| compound | case | method | remark | energy referenced to the AbbA BccB configuration [meV per unit cell] | vertical separation between the closest atomic planes of neighboring layers [Å] | electrostatic potential jump from the vacuum below to the vacuum above [mV] | interlayer shear mode (SM) frequency for rigid layers [cm^-1] | layer-breathing mode (LBM) frequency for rigid layers [cm^-1] | electron transfer between the layers (positive when the upper layer gains electrons) [×10¹² cm⁻²] |
|---|---|---|---|---|---|---|---|---|---|
| a bilayer of GaSe-type In2SSe (S-In-In-Se from the bottom) on InSe in AbbA CaaC stacking | sites lettered from the bottom, anions in capitals, strained to a common lattice | r²SCAN+rVV10 | not checked against measurements | 0.36 | 3.064 | 107.1 | 13.6 | 23.6 | 1.16 |